Computed values

Calculations on the elementary step MoO((CH3)3CN)* → Mo((CH3)3CN)* + O* over Mo(110) with harmonic transition-state theory on RPBE//rev-vdW-DF2 (remark: a ligand is bound by another atom than usual; the saddle has no imaginary mode on a rigid slab; the barrier may be too low, as DFT didn't follow the whole path; an earlier saddle may be higher) yield a log10 of the forward rate constant in s⁻¹ (200 °C) of 9.5, a log10 of the forward rate constant in s⁻¹ (300 °C) of 10.2 and a log10 of the forward rate constant in s⁻¹ (400 °C) of 10.7.
Calculations on the reaction CCH2CH2CH(O)CHC* → CCH2CHCH(O)CHC* + H* on Ru(0001) with harmonic transition-state theory on RPBE//rev-vdW-DF2 yield a log10 of the forward rate constant in s⁻¹ (200 °C) of 3.0, a log10 of the forward rate constant in s⁻¹ (300 °C) of 4.9, a log10 of the forward rate constant in s⁻¹ (400 °C) of 6.2 and a log10 of the backward rate constant in s⁻¹ (300 °C, per site at unit coverages) of 7.3.